Relaxed structures from a DFT study of an As vacancy near the interface of HfO2 on In-terminated InAs(001)

They can include metastable forms and reference structures, such as a clean host or a free molecule. Learned potentials proposed many of the starting structures, and made any amorphous part.

A periodic cell (As39H2Hf42In48O95, charge -4, net moment 1 μB), relaxed in r2SCAN:
226
Lattice="12.2171 0 0 0 12.2171 0 -0.5656 0.4822 28.2393" pbc="T T T"
O 1.057 0.669 0.046
In 5.899 3.214 0.234
In 0.165 2.635 0.435
In 8.604 6.895 0.394
In 9.342 11.919 0.43
In 2.832 6.539 0.742
In 2.921 12.191 0.882
As 10.713 7.911 1.567
As 7.401 4.87 1.683
As 10.465 1.601 1.835
As 1.342 4.641 1.785
As 7.413 10.792 1.773
As 4.597 8.032 1.866
As 4.614 1.619 1.967
As 1.304 10.572 2.079
In 11.959 6.216 3.246
In 9.097 9.258 3.228
In 2.975 3.191 3.34
In 8.905 3.266 3.263
In 12.02 0.063 3.411
In 5.966 6.309 3.38
In 6.051 0.079 3.488
In 2.951 9.205 3.572
As 1.41 1.618 4.823
As 10.497 4.684 4.831
As 7.597 7.779 4.841
As 7.534 1.691 4.923
As 4.422 4.762 4.875
As 1.316 7.633 4.899
As 10.49 10.767 4.921
As 4.487 10.806 4.997
In 12.079 3.135 6.344
In 5.934 3.203 6.41
In 9.051 6.238 6.443
In 6.076 9.266 6.439
In 2.861 6.189 6.485
In 12.062 9.232 6.453
In 2.88 12.325 6.465
In 9.012 12.324 6.469
As 10.59 1.613 7.935
As 4.388 1.69 7.94
As 1.299 4.648 7.934
As 7.457 4.736 7.921
As 4.495 7.747 7.862
As 10.598 7.682 8.025
As 1.443 10.704 7.978
As 7.542 10.782 8.036
In 9.007 3.182 9.382
In 5.919 12.361 9.439
In 2.906 3.257 9.511
In 5.866 6.191 9.499
In -0.135 12.223 9.466
In 2.99 9.125 9.573
In 9.078 9.202 9.582
In -0.052 6.199 9.667
As 1.271 1.686 10.936
As 7.45 1.709 10.87
As 10.359 4.748 10.982
As 4.462 10.831 10.98
As 4.131 4.998 11.074
As 7.377 7.762 11.063
As 10.779 10.575 11.099
In 1.772 7.418 11.445
In 9.023 12.218 12.169
In 5.879 3.406 12.26
In 2.821 12.344 12.38
In 11.937 3.248 12.457
In 8.892 6.263 12.628
In 5.862 9.289 12.669
In 0.194 9.137 13.026
As 4.432 1.748 13.661
As 10.192 1.7 13.745
As 1.221 4.869 13.872
As 7.662 10.839 13.901
As 4.017 7.931 14.017
As 7.253 4.709 14.136
As 10.459 7.655 14.293
As 1.529 11.142 14.342
In 2.886 3.271 15.104
In 5.955 12.425 15.072
In 11.805 0.464 15.308
In 5.422 6.185 15.357
In 8.467 2.74 15.477
In 11.478 5.474 15.465
In 9.273 9.555 15.652
In 3.29 9.713 15.869
O 11 10.835 16.049
O 3.847 4.909 16.062
O 9.981 4.142 16.172
O 5.216 10.856 16.229
O 6.66 1.716 16.459
O 2.661 1.833 16.567
O -0.198 2.044 16.814
H 8.269 9.432 17.067
O 9.376 1.7 17.212
O 1.545 9.276 17.303
O 5.563 6.369 17.62
O 8.403 6.562 17.642
O 10.899 8.395 17.647
O 11.744 5.37 17.699
Hf -0.286 10.141 17.698
Hf 10.654 3.238 17.836
O 4.112 9.107 17.805
Hf 1.433 1.763 18.002
Hf 3.844 5.305 18.031
Hf 5.671 10.4 18.159
Hf 5.816 1.846 18.268
O 4.668 3.387 18.316
O 0.77 11.987 18.284
Hf 10.216 6.741 18.471
O 4.875 12.319 18.487
O 2.238 3.933 18.554
O 10.111 10.954 18.645
O 7.506 11.428 18.568
O 2.268 6.562 18.688
Hf 9.054 0.523 18.821
Hf 7.025 6.818 18.95
Hf 2.546 8.712 19.038
O 6.869 8.895 19.014
O 0.068 3.121 19.224
O 9.709 4.62 19.178
O 7.517 2.064 19.288
Hf 0.73 5.187 19.422
O 2.568 1.312 19.661
O 9.99 2.147 19.673
O 0.433 9.662 19.662
Hf 8.632 9.968 19.694
O 2.874 10.611 19.757
O 9.002 7.798 19.851
O 4.32 5.14 20.039
O 11.733 6.882 19.965
O 7.184 5.098 20.056
Hf 3.437 3.26 20.229
O 4.318 7.931 20.162
O 5.307 10.488 20.235
Hf 8.435 3.539 20.336
O 5.006 1.924 20.429
Hf 1.196 11.552 20.352
Hf 4.207 12.153 20.446
O 11.693 12.555 20.58
O 8.955 11.863 20.792
O 2.1 4.94 20.985
Hf 11.507 2.414 21.109
O 1.812 7.896 21.097
Hf -0.085 8.449 21.236
O 10.201 9.559 21.231
O -0.321 4.57 21.408
Hf 3.424 6.542 21.381
O 6.853 7.322 21.471
Hf 5.594 8.926 21.459
O 7.654 9.771 21.666
O 1.207 2.552 21.818
O 2.617 12.213 21.813
O 5.804 12.375 21.864
O 6.939 3.32 22.022
O 9.699 3.261 22.008
O 8.849 5.857 22.022
Hf 8.854 7.967 21.984
Hf 10.56 11.536 22.08
O 0.382 10.479 22.155
O 3.704 2.96 22.277
Hf 6.859 5.339 22.309
O 4.95 5.635 22.479
Hf 5.48 1.985 22.574
O 10.836 7.459 22.626
O 11.162 1.199 22.712
Hf 10.528 5.118 22.821
O 4.209 8.089 22.752
Hf 1.379 4.513 22.883
Hf 7.162 11.429 23.09
Hf 2.297 1.488 23.215
O 5.579 10.139 23.199
O 2.694 5.928 23.303
O 9.036 12.274 23.448
O 0.052 5.665 23.861
O 8.586 8.083 23.947
O 4.082 1.073 24.046
O 6.687 1.075 24.049
Hf 9.834 1.964 24.006
O 10.837 10.633 24.037
O 11.075 3.539 24.152
O 0.982 0.431 24.313
O 1.841 3.197 24.304
O 6.779 5.395 24.313
Hf 0.722 10.594 24.341
Hf 4.518 6.176 24.397
Hf 4.261 9.287 24.526
O 9.79 5.781 24.654
O 0.376 8.59 24.675
O 2.743 10.615 24.671
O 8.347 3.056 24.836
Hf 10.578 7.837 24.781
O 7.743 10.556 24.916
O 5.741 7.848 25.042
O 3.176 7.686 25.233
O 4.093 4.58 25.394
O 10.654 0.959 25.531
Hf 9.595 11.22 25.623
Hf 7.463 8.614 25.691
Hf 11.512 4.813 25.765
Hf 6.995 1.834 25.908
Hf 8.213 4.897 25.878
O 9.688 9.15 26.011
O 5.048 10.46 26.017
Hf 3.905 12.272 25.964
Hf 1.342 7.356 26.074
O 1.326 5.33 26.224
O 11.501 6.843 26.248
Hf 0.375 0.985 26.28
Hf 2.523 3.678 26.269
O 0.259 11.104 26.305
O 2.43 1.478 26.352
O 8.222 0.511 26.614
O 0.217 3.105 26.606
O 8.051 6.789 26.578
O 5.276 1.267 26.658
O 6.868 3.644 26.922
O 9.912 4.413 26.903
H 2.927 6.695 27.375
O 6.95 8.953 27.629
O 10.113 11.196 27.629
O 1.054 8.44 27.708
O 3.493 11.501 27.814
O 3.379 4 27.967
In -0.397 9.99 28.159
In 5.204 10.136 28.201

A periodic cell (As39H2Hf42In48O95, charge +3), relaxed in HSE06:
226
Lattice="12.2171 0 0 0 12.2171 0 -0.5656 0.4822 28.2393" pbc="T T T"
O 0.866 0.745 0.034
In 12.019 2.762 0.228
In 5.904 3.292 0.209
In 8.612 6.889 0.402
In 9.293 11.887 0.463
In 2.867 0.141 0.694
In 2.73 6.551 0.766
As 10.657 7.958 1.617
As 1.202 4.628 1.707
As 7.385 4.901 1.72
As 7.352 10.78 1.798
As 10.37 1.615 1.852
As 4.571 1.688 1.917
As 4.526 8.037 1.859
As 1.33 10.717 2.019
In 2.901 3.251 3.216
In 11.874 6.196 3.179
In 9.029 9.287 3.231
In 11.996 0.124 3.336
In 8.853 3.283 3.265
In 5.882 6.333 3.335
In 5.968 0.117 3.422
In 2.921 9.309 3.485
As 1.357 1.705 4.766
As 10.434 4.718 4.843
As 4.353 4.774 4.833
As 1.27 7.682 4.769
As 7.482 7.82 4.822
As 7.454 1.713 4.899
As 10.438 10.846 4.863
As 4.436 10.858 4.997
In 12.025 9.269 6.246
In 2.841 0.234 6.347
In 12.012 3.149 6.287
In 5.875 3.238 6.348
In 2.792 6.262 6.32
In 8.906 6.258 6.343
In 8.962 0.159 6.408
In 6.031 9.327 6.409
As 4.421 7.727 7.844
As 1.274 10.85 7.822
As 10.541 1.643 7.915
As 4.343 1.739 7.922
As 1.329 4.69 7.875
As 7.383 4.764 7.911
As 10.442 7.85 7.859
As 7.512 10.832 8.021
In 11.656 5.955 9.085
In 3.19 9.636 9.051
In 8.958 3.201 9.32
In 5.886 0.187 9.385
In 2.82 3.221 9.48
In 5.902 6.29 9.481
In 11.991 12.274 9.47
In 9.031 9.284 9.585
As 7.444 1.719 10.834
As 1.263 1.664 10.907
As 10.381 4.754 10.992
As 4.267 4.859 11.019
As 7.407 7.781 11.04
As 4.418 10.827 10.992
As 10.719 10.639 11.148
In 8.899 12.219 12.195
In 5.992 3.328 12.33
In 11.903 3.134 12.386
In 2.844 12.42 12.366
In 8.877 6.272 12.594
In 6.004 9.372 12.605
In 3.07 6.033 13.085
In 11.842 9.799 13.597
As 4.545 1.67 13.684
As 10.196 1.651 13.737
As 7.765 10.744 13.982
As 1.203 4.476 14.078
As 7.358 4.691 14.139
As 10.526 7.566 14.232
As 4.345 8.016 14.222
As 1.643 11.278 14.39
In 6.057 12.33 15.126
In 3.169 3.13 15.297
In 11.792 0.509 15.407
In 8.534 2.708 15.52
In 5.675 6.122 15.546
In 11.526 5.5 15.568
O 11.16 10.628 15.819
O 3.923 4.961 15.995
In 9.436 9.176 15.997
In 3.252 9.774 16.014
O 10.05 4.134 16.142
O 5.161 10.825 16.227
O 6.717 1.698 16.422
O 2.745 1.696 16.635
O -0.109 2.073 16.777
H 7.986 9.358 16.877
O 9.49 1.67 17.153
O 1.569 9.254 17.291
O 10.84 8.359 17.542
O 5.623 6.352 17.645
O 11.778 5.365 17.694
O 8.418 6.587 17.653
Hf -0.229 10.143 17.724
O 4.138 9.065 17.816
Hf 10.709 3.238 17.855
Hf 1.465 1.711 18.044
Hf 3.858 5.313 18.055
O 4.701 3.389 18.247
Hf 5.688 10.384 18.2
O 0.746 11.954 18.224
Hf 5.838 1.836 18.266
O 2.284 3.934 18.537
Hf 10.215 6.689 18.532
O 10.102 10.882 18.477
O 7.533 11.402 18.519
O 4.917 12.305 18.486
O 2.291 6.552 18.671
Hf 9.076 0.503 18.776
Hf 7.073 6.829 19.029
O 6.909 8.905 19.03
O 9.737 4.616 19.145
Hf 2.586 8.684 19.098
O 7.571 2.047 19.221
O 0.116 3.102 19.203
Hf 0.781 5.174 19.453
O 10.026 2.143 19.625
O 0.448 9.617 19.641
O 2.608 1.322 19.675
Hf 8.647 9.972 19.724
O 2.879 10.628 19.714
O 9.016 7.778 19.863
O 4.359 5.147 20.013
O 11.754 6.875 19.953
O 7.239 5.085 20.075
Hf 3.496 3.246 20.219
O 4.328 7.938 20.181
O 5.314 10.48 20.243
Hf 8.454 3.506 20.325
O 5.07 1.921 20.384
Hf 1.212 11.487 20.433
Hf 4.229 12.159 20.452
O 11.75 12.545 20.552
O 9.057 11.841 20.668
O 2.154 4.913 20.982
Hf 11.541 2.387 21.105
O 1.833 7.874 21.08
O 10.226 9.539 21.207
Hf -0.073 8.424 21.262
O -0.287 4.557 21.379
Hf 3.467 6.529 21.419
O 6.875 7.318 21.457
Hf 5.617 8.93 21.497
O 7.677 9.788 21.687
O 1.215 2.538 21.842
O 2.632 12.174 21.814
O 5.789 12.373 21.906
O 9.726 3.249 21.971
O 6.979 3.299 22.016
O 8.875 5.871 22.044
Hf 8.869 7.971 22.019
O 0.39 10.449 22.146
Hf 10.566 11.523 22.081
O 3.731 2.899 22.247
Hf 6.904 5.318 22.337
O 4.996 5.615 22.504
Hf 5.512 1.975 22.607
O 10.855 7.464 22.641
O 11.176 1.169 22.694
Hf 10.558 5.105 22.804
O 4.229 8.066 22.768
Hf 1.417 4.476 22.879
Hf 2.317 1.465 23.223
O 5.578 10.111 23.226
Hf 7.128 11.429 23.202
O 2.728 5.899 23.299
O 9.008 12.281 23.335
O 0.079 5.638 23.82
Hf 9.823 1.952 23.967
O 8.601 8.075 23.973
O 10.828 10.649 24.035
O 4.08 1.071 24.09
O 6.691 1.074 24.101
O 11.081 3.519 24.113
O 1.892 3.172 24.315
O 6.861 5.353 24.342
O 1.018 0.432 24.353
Hf 4.522 6.159 24.424
Hf 0.709 10.603 24.392
Hf 4.254 9.262 24.555
O 9.829 5.746 24.674
O 0.371 8.599 24.7
O 2.731 10.585 24.716
Hf 10.588 7.834 24.806
O 8.382 3.025 24.894
O 7.766 10.554 24.974
O 5.756 7.831 25.056
O 3.188 7.656 25.257
O 4.132 4.557 25.414
O 10.621 0.948 25.509
Hf 11.584 4.819 25.704
Hf 7.474 8.589 25.722
Hf 9.623 11.206 25.69
Hf 8.258 4.879 25.881
Hf 7.01 1.829 25.971
O 9.702 9.136 26.043
O 5.038 10.444 26.048
Hf 3.91 12.259 25.995
Hf 1.345 7.381 26.1
O 1.373 5.35 26.172
O 11.533 6.823 26.241
Hf 0.33 1.026 26.285
Hf 2.543 3.687 26.287
O 0.187 11.122 26.318
O 2.419 1.445 26.507
O 0.263 3.136 26.566
O 8.091 6.764 26.615
O 8.227 0.491 26.669
O 5.283 1.258 26.683
O 6.911 3.647 26.977
O 10.036 4.345 26.961
H 2.878 6.72 27.424
O 0.994 8.458 27.749
O 6.917 8.905 27.663
O 10.082 11.164 27.701
O 3.513 11.499 27.859
O 3.39 4.066 27.984
In -0.392 10.03 28.185
In 5.181 10.119 28.202

A periodic cell (As39H2Hf42In48O95, charge +2, net moment 1 μB), relaxed in HSE06:
226
Lattice="12.2171 0 0 0 12.2171 0 -0.5656 0.4822 28.2393" pbc="T T T"
O 0.871 0.745 0.043
In 12.022 2.76 0.233
In 5.903 3.287 0.208
In 8.612 6.886 0.408
In 9.3 11.884 0.456
In 2.87 0.138 0.702
In 2.735 6.544 0.771
As 10.659 7.959 1.617
As 1.205 4.625 1.715
As 7.382 4.896 1.722
As 7.361 10.778 1.797
As 10.373 1.609 1.853
As 4.572 1.687 1.922
As 4.53 8.031 1.865
As 1.327 10.712 2.021
In 2.902 3.245 3.229
In 11.878 6.199 3.182
In 9.03 9.28 3.238
In 11.999 0.121 3.344
In 8.853 3.276 3.264
In 5.884 6.326 3.346
In 5.974 0.113 3.421
In 2.916 9.3 3.487
As 1.361 1.697 4.778
As 10.437 4.713 4.832
As 4.352 4.77 4.844
As 1.27 7.678 4.778
As 7.486 7.812 4.831
As 7.454 1.709 4.898
As 10.443 10.839 4.867
As 4.437 10.852 4.985
In 12.014 3.156 6.291
In 8.915 6.241 6.35
In 2.789 6.257 6.338
In 12.025 9.264 6.264
In 2.853 0.219 6.356
In 8.961 0.152 6.408
In 5.876 3.23 6.359
In 6.016 9.318 6.409
As 4.422 7.721 7.849
As 1.299 10.828 7.829
As 4.345 1.73 7.926
As 10.533 1.652 7.903
As 1.326 4.683 7.885
As 7.389 4.755 7.913
As 10.454 7.821 7.863
As 7.497 10.828 8.006
In 11.687 5.961 9.144
In 3.178 9.589 9.114
In 8.951 3.191 9.339
In 5.887 0.181 9.397
In 12.023 12.305 9.431
In 2.851 3.24 9.495
In 5.876 6.249 9.491
In 8.991 9.245 9.548
As 1.265 1.679 10.909
As 7.44 1.706 10.855
As 10.367 4.745 11.006
As 4.232 4.889 11.04
As 7.38 7.772 11.043
As 10.704 10.639 11.034
As 4.427 10.828 11.006
In 8.924 12.208 12.211
In 5.949 3.34 12.328
In 11.922 3.163 12.42
In 2.816 12.398 12.375
In 8.864 6.276 12.611
In 5.975 9.347 12.647
In 2.67 6.443 12.667
In -0.213 9.582 13.182
As 4.509 1.669 13.681
As 10.191 1.669 13.73
As 1.233 4.581 14.015
As 7.749 10.754 13.984
As 7.324 4.691 14.141
As 10.543 7.59 14.208
As 4.275 7.985 14.184
As 1.57 11.177 14.326
In 6.029 12.344 15.126
In 3.111 3.175 15.243
In 11.763 0.469 15.372
In 8.52 2.719 15.52
In 11.543 5.487 15.54
In 5.582 6.111 15.499
In 9.488 9.299 15.919
In 3.26 9.73 15.987
O 11.124 10.742 15.981
O 10.065 4.127 16.129
O 3.912 4.922 16.053
O 5.149 10.831 16.232
O 6.695 1.702 16.428
O 2.707 1.734 16.6
O -0.143 2.012 16.797
H 8.075 9.333 16.884
O 9.442 1.693 17.178
O 1.582 9.269 17.308
O 10.858 8.374 17.54
O 5.622 6.343 17.636
O 11.783 5.372 17.687
O 8.435 6.567 17.652
Hf 10.704 3.234 17.848
O 4.142 9.062 17.823
Hf -0.225 10.151 17.751
Hf 1.463 1.717 18.038
Hf 3.869 5.306 18.076
Hf 5.689 10.379 18.195
Hf 5.845 1.832 18.277
O 4.7 3.376 18.297
O 0.78 11.953 18.279
Hf 10.232 6.714 18.513
O 7.538 11.404 18.527
O 4.92 12.302 18.497
O 2.283 3.929 18.555
O 10.112 10.892 18.564
O 2.296 6.55 18.69
Hf 9.081 0.503 18.801
Hf 7.08 6.821 19.001
O 6.916 8.898 19.01
O 9.744 4.612 19.145
Hf 2.59 8.685 19.102
O 7.567 2.046 19.25
O 0.111 3.102 19.202
Hf 0.779 5.173 19.451
O 10.03 2.14 19.639
O 2.611 1.314 19.676
O 0.465 9.619 19.671
Hf 8.644 9.972 19.734
O 2.895 10.613 19.749
O 9.024 7.785 19.863
O 4.36 5.138 20.043
O 11.759 6.877 19.958
O 7.241 5.091 20.077
Hf 3.491 3.237 20.231
O 4.331 7.933 20.193
O 5.333 10.472 20.245
Hf 8.462 3.515 20.327
O 5.065 1.909 20.412
Hf 1.222 11.501 20.428
Hf 4.238 12.147 20.46
O 11.741 12.538 20.574
O 9.026 11.851 20.716
O 2.147 4.914 20.991
Hf 11.539 2.385 21.11
O 1.835 7.866 21.101
O 10.224 9.54 21.231
Hf -0.064 8.425 21.272
O -0.288 4.552 21.388
Hf 3.464 6.523 21.426
O 6.878 7.318 21.471
Hf 5.616 8.921 21.504
O 7.675 9.779 21.698
O 1.218 2.534 21.845
O 2.642 12.182 21.823
O 5.797 12.364 21.912
O 9.726 3.248 21.982
O 6.976 3.303 22.021
O 8.877 5.865 22.046
Hf 8.872 7.965 22.017
Hf 10.569 11.519 22.091
O 0.395 10.455 22.164
O 3.732 2.906 22.266
Hf 6.902 5.32 22.335
O 4.997 5.62 22.52
Hf 5.515 1.974 22.603
O 10.856 7.457 22.648
O 11.172 1.173 22.705
Hf 10.559 5.103 22.81
O 4.227 8.067 22.78
Hf 1.416 4.473 22.885
Hf 2.324 1.466 23.228
O 5.582 10.111 23.234
Hf 7.139 11.421 23.186
O 2.728 5.894 23.311
O 9.023 12.263 23.392
O 0.081 5.638 23.829
Hf 9.83 1.951 23.982
O 8.605 8.07 23.976
O 10.839 10.638 24.049
O 4.085 1.068 24.1
O 6.699 1.075 24.095
O 11.085 3.52 24.125
O 1.891 3.172 24.323
O 6.869 5.352 24.345
O 1.022 0.433 24.359
Hf 4.52 6.16 24.433
Hf 0.72 10.604 24.389
Hf 4.26 9.262 24.561
O 9.831 5.746 24.682
O 0.379 8.598 24.705
O 2.741 10.588 24.719
Hf 10.591 7.836 24.806
O 8.385 3.026 24.9
O 7.757 10.545 24.974
O 5.758 7.828 25.064
O 3.189 7.659 25.267
O 4.134 4.557 25.427
O 10.629 0.95 25.523
Hf 11.586 4.82 25.712
Hf 7.479 8.584 25.724
Hf 9.612 11.206 25.671
Hf 8.257 4.879 25.881
Hf 7.008 1.827 25.964
O 9.699 9.136 26.043
Hf 3.912 12.257 26
Hf 1.346 7.382 26.106
O 5.039 10.443 26.058
O 1.374 5.352 26.181
O 11.533 6.826 26.246
Hf 0.336 1.02 26.293
Hf 2.542 3.686 26.293
O 0.216 11.123 26.328
O 2.424 1.446 26.515
O 0.268 3.136 26.574
O 8.092 6.761 26.624
O 8.224 0.492 26.666
O 5.285 1.257 26.689
O 6.908 3.645 26.976
O 10.04 4.343 26.969
H 2.884 6.721 27.428
O 6.918 8.901 27.667
O 10.087 11.167 27.686
O 0.996 8.456 27.757
O 3.516 11.498 27.867
O 3.388 4.065 27.992
In -0.389 10.035 28.179
In 5.183 10.116 28.208

A periodic cell (As39H2Hf42In48O95, charge +1), relaxed in HSE06:
226
Lattice="12.2171 0 0 0 12.2171 0 -0.5656 0.4822 28.2393" pbc="T T T"
O 0.865 0.749 0.041
In 12.017 2.764 0.231
In 5.902 3.289 0.209
In 8.607 6.891 0.409
In 9.3 11.887 0.451
In 2.867 0.146 0.698
In 2.725 6.552 0.777
As 10.654 7.964 1.621
As 1.197 4.629 1.721
As 7.375 4.902 1.726
As 7.359 10.785 1.798
As 10.37 1.612 1.855
As 4.566 1.694 1.926
As 4.524 8.038 1.868
As 1.326 10.721 2.021
In 2.895 3.251 3.242
In 11.87 6.204 3.195
In 9.025 9.286 3.248
In 8.846 3.279 3.272
In 5.971 0.12 3.427
In 11.997 0.126 3.354
In 5.876 6.332 3.354
In 2.914 9.311 3.497
As 1.355 1.705 4.791
As 10.426 4.716 4.842
As 1.27 7.683 4.781
As 7.476 7.818 4.839
As 7.446 1.717 4.907
As 4.345 4.776 4.854
As 10.44 10.844 4.875
As 4.434 10.866 4.994
In 12.002 3.159 6.312
In 12.027 9.267 6.276
In 2.859 0.239 6.379
In 8.957 0.159 6.422
In 5.869 3.237 6.381
In 8.895 6.24 6.366
In 2.781 6.264 6.357
In 6.011 9.329 6.425
As 1.302 10.841 7.829
As 10.524 1.654 7.923
As 1.316 4.689 7.898
As 7.369 4.762 7.941
As 4.416 7.731 7.861
As 10.44 7.827 7.855
As 4.34 1.754 7.962
As 7.493 10.838 8.017
In 11.663 5.967 9.147
In 3.181 9.611 9.127
In 5.904 0.206 9.426
In 8.931 3.185 9.367
In 2.846 3.275 9.545
In 5.843 6.254 9.532
In 11.999 12.277 9.453
In 9.023 9.283 9.563
As 1.267 1.663 10.917
As 7.446 1.708 10.915
As 10.359 4.748 11.011
As 7.405 7.772 11.04
As 4.44 10.842 11.014
As 4.12 5.008 11.101
As 10.8 10.55 11.062
In 9.032 12.174 12.215
In 5.884 3.398 12.324
In 11.953 3.191 12.42
In 2.788 12.358 12.418
In 8.894 6.302 12.648
In 5.965 9.314 12.643
In 2.425 6.73 12.662
In 0.298 9.025 12.803
As 4.482 1.683 13.665
As 10.229 1.679 13.731
As 7.729 10.781 13.95
As 1.232 4.659 14.003
As 7.322 4.687 14.129
As 10.596 7.628 14.185
As 4.272 7.975 14.197
As 1.518 11.019 14.257
In 6.011 12.369 15.113
In 3.072 3.199 15.213
In 11.818 0.419 15.317
In 8.521 2.71 15.506
In 11.497 5.507 15.52
In 5.574 6.099 15.484
In 9.461 9.412 15.753
In 3.261 9.757 15.963
O 11.081 10.798 16.045
O 10.056 4.114 16.127
O 3.911 4.913 16.058
O 5.171 10.846 16.229
O 6.686 1.708 16.428
O 2.679 1.75 16.573
O -0.162 1.976 16.794
H 8.189 9.306 16.904
O 9.414 1.699 17.19
O 1.582 9.276 17.314
O 5.623 6.337 17.633
O 10.89 8.365 17.562
O 11.776 5.367 17.684
O 8.44 6.547 17.656
Hf -0.25 10.123 17.747
Hf 10.702 3.222 17.835
O 4.139 9.079 17.814
Hf 1.451 1.706 18.025
Hf 3.869 5.303 18.072
Hf 5.694 10.38 18.185
Hf 5.848 1.832 18.276
O 4.698 3.372 18.305
O 0.794 11.949 18.3
Hf 10.241 6.726 18.501
O 7.544 11.401 18.527
O 4.921 12.304 18.496
O 2.281 3.932 18.551
O 10.122 10.896 18.612
O 2.297 6.55 18.689
Hf 9.087 0.497 18.806
Hf 7.083 6.816 18.99
O 6.918 8.892 18.995
O 9.745 4.596 19.146
Hf 2.587 8.69 19.086
O 0.111 3.093 19.198
O 7.563 2.04 19.262
Hf 0.774 5.169 19.437
O 10.032 2.13 19.644
O 2.611 1.314 19.668
O 0.468 9.621 19.678
Hf 8.644 9.966 19.729
O 2.902 10.605 19.762
O 9.024 7.785 19.863
O 4.357 5.136 20.044
O 11.758 6.868 19.966
O 7.239 5.089 20.081
Hf 3.483 3.233 20.224
O 4.333 7.93 20.188
O 5.343 10.472 20.242
Hf 8.467 3.514 20.322
O 5.06 1.908 20.418
Hf 1.22 11.504 20.408
Hf 4.239 12.143 20.456
O 11.734 12.532 20.586
O 9.007 11.85 20.74
O 2.14 4.912 20.986
Hf 11.536 2.382 21.108
O 1.835 7.864 21.103
O 10.221 9.537 21.241
Hf -0.061 8.422 21.268
O -0.292 4.544 21.392
Hf 3.459 6.522 21.415
O 6.877 7.317 21.473
Hf 5.613 8.918 21.498
O 7.671 9.772 21.699
O 1.217 2.531 21.842
O 2.642 12.187 21.819
O 5.796 12.361 21.91
O 9.723 3.246 21.986
O 6.97 3.302 22.026
O 8.876 5.864 22.049
Hf 8.872 7.962 22.014
Hf 10.568 11.516 22.089
O 0.393 10.455 22.171
O 3.727 2.91 22.267
Hf 6.899 5.32 22.327
O 4.995 5.624 22.517
Hf 5.51 1.975 22.596
O 11.168 1.174 22.709
O 10.856 7.455 22.652
Hf 10.559 5.102 22.81
O 4.224 8.068 22.778
Hf 1.416 4.471 22.878
Hf 2.323 1.464 23.221
O 5.58 10.114 23.231
Hf 7.142 11.418 23.167
O 2.725 5.894 23.306
O 9.027 12.256 23.417
O 0.081 5.634 23.829
Hf 9.826 1.952 23.981
O 8.604 8.069 23.976
O 4.082 1.068 24.101
O 6.699 1.076 24.087
O 11.079 3.522 24.131
O 10.84 10.631 24.054
O 1.888 3.171 24.322
O 6.87 5.353 24.343
O 1.022 0.435 24.358
Hf 4.514 6.162 24.426
Hf 0.72 10.604 24.379
Hf 4.26 9.264 24.556
O 9.83 5.748 24.684
O 0.38 8.601 24.707
O 2.741 10.59 24.715
Hf 10.589 7.84 24.803
O 8.383 3.028 24.902
O 7.748 10.542 24.968
O 5.755 7.829 25.062
O 3.186 7.662 25.266
O 4.13 4.56 25.421
O 10.628 0.953 25.526
Hf 11.585 4.822 25.712
Hf 7.477 8.585 25.72
Hf 9.603 11.208 25.658
Hf 8.252 4.882 25.876
Hf 7.001 1.827 25.956
O 9.692 9.138 26.041
Hf 3.907 12.257 25.996
Hf 1.344 7.386 26.108
O 5.033 10.443 26.059
O 1.373 5.356 26.183
O 11.532 6.83 26.244
Hf 0.333 1.02 26.29
Hf 2.538 3.688 26.289
O 0.225 11.126 26.328
O 2.422 1.448 26.518
O 0.269 3.14 26.574
O 8.087 6.761 26.626
O 8.217 0.495 26.662
O 5.281 1.254 26.686
O 6.902 3.646 26.973
O 10.039 4.346 26.97
H 2.878 6.724 27.436
O 6.916 8.905 27.665
O 10.084 11.172 27.678
O 0.991 8.46 27.759
O 3.513 11.501 27.867
O 3.388 4.065 27.986
In -0.391 10.045 28.176
In 5.181 10.12 28.208
